DFT results

Task: estimate the DFT (r2SCAN) result for RbH3Te [Pnnm].
Answer: Te 5p orbital occupancy per atom 4.8 and centroid of the occupied Te 5p PDOS (E_VBM = 0) -1.48 eV